crystal	case	functional	remark	result
TiN(111), with a full layer of O in the places of the next N, and H on one O in three	reaction O-H* + MoO2Cl2 → O-MoO2Cl* + HCl at a full inhibitor layer of trimethoxy(propyl)silane (bound by Si(nPr)(OMe)3 + H* → SiC5H13O2* + CH4O; 1.8 per nm²), less one molecule per cell,, 1.62 nm² cell, gas at 10 Pa	transition-state theory on r2SCAN+rVV10	not checked against measurements; from a constrained structure, not a true saddle; the products lie above the transition state; with estimated vibrations	log10 of the reaction probability per collision (400 °C) 0.0
bare W(110)	reaction Hf(NO3)4 → HfN4O12* (with its ring open) at a full inhibitor layer of (dimethylamino)trimethylsilane (bound by SiMe3(NMe2) → SiC5H14N* + ½ H2; 2.0 per nm²), 1.48 nm² cell, gas at 10 Pa	transition-state theory on r2SCAN+rVV10	not checked against measurements; an upper limit; the inhibitors move aside, over an unknown barrier; with estimated vibrations	log10 of the reaction probability per collision (250 °C) 0.0